Simulation summary

[r²SCAN+rVV10] orthorhombic perovskite-structured LaScO₃(100)/Nb(110) interface (remark: this method failed a lab check: a work of adhesion's change between two substrates): ideal work of separation (W_sep) = 2.04 J m-2, interfacial work of adhesion (bounded above by 2γ of the metal) = 2.04 J m-2, equilibrium contact angle = 100 degrees
[r²SCAN+rVV10] rhombohedral Ba₃As₂O₈(01-12) on an orthorhombic LaScO₃(001) substrate: separation work = 1.25 J m-2, minimum atom–atom distance between film and substrate = 2.45 Å, dipole-induced potential shift at the interface = -0.82 eV
[r²SCAN+rVV10] wurtzite-structured ZnO(11−20)/Ag(111) interface (remark: this method failed a lab check: a work of adhesion's change between two substrates): ideal work of separation (W_sep) = 1.09 J m-2, interfacial work of adhesion (bounded above by 2γ of the metal) = 1.09 J m-2, equilibrium contact angle = 97 degrees
[r²SCAN+rVV10] CaFe2O4-type SrIn₂O₄(001) on a cubic SrSe(100) substrate: separation work = 0.79 J m-2, minimum atom–atom distance between film and substrate = 2.39 Å, dipole-induced potential shift at the interface = 0.22 eV